Computed values

Within ωB97X-D3(BJ), the RhCl3 + SiH(CH3)3 → RhHCl2 + SiCl(CH3)3 ligand-exchange transition state in the gas phase (on the triplet surface) is found to have an abs(ν$_{imag}$) of 110 cm^-1, a bond length d_Rh–Si of the additional bond between the two reacting species of 2.64 Å, a Rh-Si Mayer bond order (extra bond between the reactants) of 0.41, a Hirshfeld group charge Q of the atoms originating from the first reactant of -0.26 e and a N$_α$ − N$_β$ on the first reactant fragment of 2.03.
the transition state of the gas-phase abstraction Sc(acac)3 + OH → Sc(CH3C(O)CHC(CH2)O)(acac)2 + H2O (doublet path; acac: acetylacetonate) was studied in ωB97X-D3(BJ), where its abs(ν$_{imag}$) equals 1238 cm^-1, its Hirshfeld group charge Q of the atoms originating from the first reactant equals 0.12 e and its N$_α$ − N$_β$ on the first reactant fragment equals 0.37.